First-principles data

Formula & System & Method & Remark & Thermodynamic equilibrium coverage (T = 300 °C, p = 10 Pa AlF) [per nm²] & Thermodynamic equilibrium coverage (T = 400 °C, p = 10 Pa AlF) [per nm²] \\
\hline
AlF adsorbed on Rh(100) & 1.16 nm² surface supercell & harmonic free energies on RPBE//rev-vdW-DF2 & not checked against measurements; rough, and ignores reactions & 12.0 & 12.0 \\